Simulation summary

r2SCAN+rVV10 gives Sb$_5$Se$_5$S$_2$ [C2/m, no. 12] an average volume per atom of 27.0 A^3/atom.

r²SCAN predicts that YCuSb2 [P4/nmm] has an average volume per atom of 22.9 A^3/atom.